DFT results

When V_O + S near the interface of a-ZrO$_2$ on a-Al$_2$O$_3$ (0.1 Å deep in a-Al$_2$O$_3$, measured from interface 1) is calculated with DFT-HSE06 (remark: one site in one model; a metastable level; this method missed its lab check), the E(+2/+1) − E$_V$, with E$_V$ of amorphous ZrO$_2$ is 2.60 eV and the E(+1/0) − E$_V$, with E$_V$ of amorphous ZrO$_2$ is 1.84 eV.